Calculated properties

| Compound | Symmetry | Method | Remark | Result | measured |
|---|---|---|---|---|---|
| C13H10BrNO | P21 | HSE06 | - | theoretical E<sub>g</sub> (direct) 3.23 eV; theoretical SOC-corrected band gap 3.06 eV | - |
| Rb2TbYS4 | P2/m | HSE06 | 4f levels left out | theoretical E<sub>g</sub> (direct) 3.21 eV | - |
| Ca2Nb2O7 | P21 | HSE06 | - | theoretical E<sub>g</sub> (direct) 4.61 eV; theoretical SOC-corrected band gap 4.60 eV | Ca2Nb2O7 (phase not stated): band gap 4.3 eV (powder) |
| Cs<sub>2</sub>Na<sub>3</sub>InO<sub>4</sub> | P2<sub>1</sub>/c | HSE06 | - | theoretical E<sub>g</sub> (direct) 3.67 eV; theoretical SOC-corrected band gap 3.67 eV | - |
| Sm6IrO12 | R-3 | HSE06 | 4f levels left out | theoretical E<sub>g</sub> (direct) 2.15 eV | - |
| Rb<sub>3</sub>CoRh<sub>2</sub>Se<sub>6</sub> | C2/m | HSE06 | - | theoretical E<sub>g</sub> (direct) 1.87 eV; theoretical SOC-corrected band gap 1.75 eV | - |
| CaInPuCl<sub>6</sub> | P-31c | HSE06 | - | theoretical E<sub>g</sub> (direct) 3.24 eV | - |
| MnZn2H5 | Imm2 | HSE06 | - | theoretical E<sub>g</sub> (direct) 2.55 eV; theoretical SOC-corrected band gap 2.55 eV | - |
| KTiIO6 | P312 | HSE06 | - | theoretical E<sub>g</sub> (direct) 3.98 eV; theoretical SOC-corrected band gap 3.78 eV; theoretical smallest direct gap including spin–orbit coupling (SOC) 3.99 eV | - |
| Cu<sub>2</sub>NiSnS<sub>4</sub> (CNTS) | C2 | HSE06 | - | theoretical E<sub>g</sub> (direct) 1.14 eV | - |
| Zn<sub>2</sub>(PO<sub>4</sub>)F | C2/c | HSE06 | - | theoretical E<sub>g</sub> (direct) 5.75 eV; theoretical SOC-corrected band gap 5.49 eV | - |
| MgPdPt<sub>2</sub>O<sub>6</sub> | Cmmm | HSE06 | - | theoretical E<sub>g</sub> (direct) 2.17 eV; theoretical SOC-corrected band gap 2.18 eV; theoretical smallest direct gap including spin–orbit coupling (SOC) 2.18 eV | - |
| EuRuCdH<sub>6</sub> | F-43m | r²SCAN | - | theoretical E<sub>g</sub> (direct) 0.31 eV | - |
| Sr<sub>2</sub>Ge<sub>2</sub>Se<sub>5</sub> | P2<sub>1</sub>/c | HSE06 | - | theoretical E<sub>g</sub> (direct) 2.15 eV; theoretical SOC-corrected band gap 2.14 eV | - |
| NaCuPuS<sub>3</sub> | Cmcm | HSE06 | - | theoretical E<sub>g</sub> (direct) 1.43 eV | - |
| ordered Rb<sub>1.5</sub>K<sub>0.5</sub>F<sub>3</sub> | C2/m | HSE06 | - | theoretical E<sub>g</sub> (direct) 2.96 eV | - |
| BiGaTe | Cm | HSE06 | - | theoretical E<sub>g</sub> (direct) 1.56 eV; theoretical SOC-corrected band gap 0.74 eV; theoretical smallest direct gap including spin–orbit coupling (SOC) 0.76 eV | - |
| (NH4)2C2O4·H2O | P21212 | HSE06 | - | theoretical E<sub>g</sub> (direct) 5.08 eV; theoretical SOC-corrected band gap 5.08 eV | - |
| K<sub>3</sub>SiH<sub>7</sub> | C2/m | r²SCAN | - | theoretical E<sub>g</sub> (direct) 3.42 eV | - |
| MgTi3V5O16 | P1 | HSE06 | - | theoretical E<sub>g</sub> (direct) 1.49 eV | - |
| RbTaWO<sub>6</sub> | Imma | HSE06 | - | theoretical E<sub>g</sub> (direct) 4.36 eV; theoretical SOC-corrected band gap 4.11 eV; theoretical smallest direct gap including spin–orbit coupling (SOC) 4.27 eV | RbTaWO6 (Fd-3m): band gap 3.8 eV (powder) |
| C<sub>10</sub>H<sub>18</sub>N<sub>2</sub>O<sub>3</sub> | P2<sub>1</sub> | HSE06 | - | theoretical E<sub>g</sub> (direct) 6.45 eV; theoretical SOC-corrected band gap 6.45 eV | - |
| Na3Cd2OsO6 | C2/m | HSE06 | - | theoretical E<sub>g</sub> (direct) 2.58 eV | - |
| Na<sub>2</sub>SrHgBr<sub>6</sub> | R3 | HSE06 | - | theoretical E<sub>g</sub> (direct) 3.56 eV; theoretical SOC-corrected band gap 3.38 eV; theoretical smallest direct gap including spin–orbit coupling (SOC) 3.47 eV | - |